We ran DFT-HSE06 on intermetallic VCu₃ in #194 (remark: not the ground state) and found that its lowest ω_opt(Γ) (< 0 if imaginary) is 90.13 cm^-1.

We ran vdW-DF-cx on SiHBr3 in P63 (at 2 GPa) and found that its lowest ω_opt(Γ) (< 0 if imaginary) is 52.45 cm^-1.

When intermetallic Ag₂Zn₃Ga₃ in #155 is calculated with DFT-HSE06, the lowest ω_opt(Γ) (< 0 if imaginary) is 53.06 cm^-1.

When the gallium aluminum indium nitride Ga₄AlInN₆ in #65 (uniaxial strain ∥ [001]: +1.6%) is calculated with DFT-PBEsol, the lowest ω_opt(Γ) (< 0 if imaginary) is -86.27 cm^-1.